Computed values

According to DFT-HSE06, monoclinic HfTi3N4Se2 in Cm, #8 (remark: doubtful: it includes the strain energy of another functional's geometry) has a formation energy per atom of -1.49 eV per atom. At the SG4 level, orthorhombic Zr2CuGe4 in Cmcm, #63 (remark: doubtful: it includes the strain energy of another functional's geometry) shows a formation energy per atom of -0.68 eV per atom. According to vdW-DF-C09, trigonal Ti3TaSn2 in P-3m1, #164 (remark: doubtful: it includes the strain energy of another functional's geometry) has a formation energy per atom of -0.33 eV per atom. According to PET-OMat-S (machine-learned potential), tetragonal CrRh2 in I41/amd, #141 has a formation energy per atom of -0.10 eV per atom. At the DFT-HSE06 level, AgCuNiSn in P21/m (remark: doubtful: it includes the strain energy of another functional's geometry) shows a formation energy per atom of -0.04 eV per atom. At the DFT-HSE06 level, tetragonal TiIrO4 in I41md, #109 (remark: doubtful: it includes the strain energy of another functional's geometry) shows a formation energy per atom of -1.90 eV per atom. At the MACE-MPA-0 (machine-learned potential) level, tetragonal RuRh2Pd in P4/mmm, #123 shows a formation energy per atom of 0.02 eV per atom. At the MS-B86bl level, TiPtCu4 in F-43m (remark: doubtful: it includes the strain energy of another functional's geometry) shows a formation energy per atom of -0.31 eV per atom.